Calculated properties

Calculations on the Mn-N pair (Mn on Ru's site and interstitial N) in Ru (P63/mmc) (96-site supercell, 1.90 Å apart, sharing 2 host neighbours, N beside 5 Ru) with r²SCAN (remark: not checked against measurements; the functionals find different magnetic states) yield a binding energy E<sub>b</sub> (positive values indicate an attractive interaction) of 0.556 eV.

With G0W0 from r2SCAN + r2SCAN relaxation energies, we obtain for Ag on Ta's site in Ta3N5 (Cmcm) (on the 8f site with 6 N neighbours at a mean 2.09 Å) (remark: less sure for a partly filled d or f shell; a charge may not be stable; not converged with the cell's size; not checked against measurements) a (−2/−3) CTL above the VBM of 1.24 eV and a (−3/−4) CTL above the VBM of 1.43 eV.

Calculations on Al on Ga's site next to Be on Ga's site in β-Ga2O3 (C2/m) (charge 0, spin 1/2, on the Ga site with 4 O at a mean 1.84 Å and the Ga site with 6 O at a mean 2.00 Å, about C1 symmetry, nucleus: Ga with 6 O at 1.92 to 2.08 Å, 2.08 Å from the atom with the most spin, the higher in isotropic coupling's size of 2 such) with r2SCAN on HSE06 geometries (remark: the isotropic part lacks core polarization; in a test radical the isotropic part was over 25% off the all-electron value) yield an isotropic hf interaction constant a of ⁶⁹Ga of -53.7 MHz and a b(⁶⁹Ga) (axial hf term, A∥ = a + 2b) of -1.18 MHz.

Calculations on MoCl<sub>5</sub> on the bare tantalum (110) surface (coverage 0.81 per nm², reacted: split into Mo (on Ta) and 5 × Cl (on Ta), 5 Mo-Cl bonds opened) with r2SCAN+rVV10 (remark: this method missed its lab check; other products may be lower) yield a reactive adsorption energy from the gas (negative if exothermic) of -10.94 eV.

With r2SCAN-D4/SMD//B3LYP-D4 with 12 explicit outer waters, we obtain for Zn(C<sub>5</sub>H<sub>7</sub>O<sub>2</sub>)(H<sub>2</sub>O)<sub>4</sub>+ + C<sub>5</sub>H<sub>7</sub>O<sub>2</sub>- = Zn(C<sub>5</sub>H<sub>7</sub>O<sub>2</sub>)<sub>2</sub>(H<sub>2</sub>O)<sub>2</sub> + 2 H<sub>2</sub>O (in aqueous solution) (ligand, in any protonation state: acetylacetonate) (remark: the same calculation in ωB97M-V/SMD missed its lab check; the method's mean absolute error on like measurements is 2.9 log units) a log10 of the complex formation constant at 25 °C of 6.1.

Calculations on a defect pair of zinc on the gallium site and indium on the gallium site in GaN (charge 0, spin 1/2, about Cs symmetry, nucleus: Zn with 4 N at 1.98 to 2.13 Å, part of the defect, 2.13 Å from the atom with the most spin) with PBEsol on HSE06 geometries (remark: the isotropic part lacks core polarization) yield an isotropic hyperfine coupling constant of ⁶⁷Zn of -15.2 MHz and an axial hyperfine parameter b(⁶⁷Zn) (where A∥ = a + 2b) of 4.70 MHz.

With ωB97M-V/SMD//B3LYP-D4, we obtain for the second transition state in the aqueous cleavage of the Si-C bond of Si(OH)3-CF3 (a cluster model of a low-k film, as made or after a plasma) by F⁻ (3 further explicit waters, etchant at 1 mol/L, associative path; at this point: Si-C breaks and H transfer) a Wiberg index of the scissile Si–C bond to the leaving group of 0.13, an IAO atomic charge at the Si centre of 1.95 e and a q<sub>IAO</sub>(leaving C) of 0.35 e.

With LAK on r2SCAN geometries, we obtain for an O atom (bonded to 4 In; 2.79 Å from the defect) at an O vacancy holding one H (charge +1; as H on metal; the missing O was bonded to 2 In and 1 Zn; nearest metals Zn at 1.9 Å, In at 2.2 Å, In at 2.5 Å, Zn at 3.2 Å and In at 3.2 Å) in amorphous In-Zn oxide (In:Zn = 5:1) (remark: such values missed their lab check; a learned potential made the glass; the sign means little, as η is near 1) a ¹⁷O quadrupolar coupling constant C_Q of 3.33 MHz.